In2GaN3 [P-3m1] ((0001) biaxial strain, ε = +2%) was studied in PBEsol, where its arithmetic mean of the Voigt and Reuss shear moduli equals 58.53 GPa, its Hill Young's modulus EH equals 157.2 GPa, its elastic stiffness coefficient c11 equals 252.5 GPa, its elastic stiffness coefficient c12 equals 155.9 GPa and its elastic stiffness coefficient c13 equals 83.47 GPa.